| Crystal | Symmetry | Case | Functional | Result |
|---|---|---|---|---|
| Ga2AlPSb2 | P1, triclinic | As-for-P substitution (next to 3 Al and 1 Ga), 1 in 6 | r²SCAN | unit-cell parameter a 4.193 Å; b-axis length 8.384 Å; lattice constant c 9.370 Å; ⟨dNN⟩ (dopant site, 4-fold coordination) 2.523 Å; change in average atomic volume 0.615 % |
| Ti2VC3 | I4/mmm, tetragonal | - | r²SCAN | unit-cell parameter a 3.020 Å; lattice constant c 12.76 Å; crystallographic density Dx 5.215 g/cm^3; average nearest-neighbor distance 2.099 Å; closest atom–atom distance 2.084 Å |